Computed values

At the r2SCAN level, a neutral N vacancy (VN) in Cu1 Hf6 N4 [Cmcm] shows a total magnetic moment change ΔM upon vacancy formation of 0.00 μ_B.
According to r2SCAN+rVV10, a neutral S vacancy in Zn5Te4S [I-4] has a total magnetic moment change ΔM upon vacancy formation of 0.00 μ_B.
According to r2SCAN, a neutral O vacancy (VO) in Cu1 Mg4 O5 [I4/mmm] has a total magnetic moment change ΔM upon vacancy formation of -1.99 μ_B.
At the r2SCAN level, a neutral Ga vacancy (VGa) in Ga3 La1 Rh1 [I4mm] shows a total magnetic moment change ΔM upon vacancy formation of 0.00 μ_B.